DFT results

We ran HSE06 at r2SCAN's lattice on a B substitutional adjacent to a Zn substitutional (BSi–ZnSi) in diamond cubic silicon (Fd3̄m, cubic) (charge state -1, C_3v symmetry) and found that its ⟨d(B–Si)⟩ (defect B, 3 neighbors, 64-site cell, 1 k-point) is 2.042 Å.
We ran r²SCAN on a B substitutional on C adjacent to a Cl substitutional on C (BC–ClC) in 4H-silicon carbide (4H polytype, 0 charge state, C1 symmetry) and found that its average B–Si bond length over 3 bonds to the defect B is 1.889 Å and its total spin magnetic moment is 0 μ_B.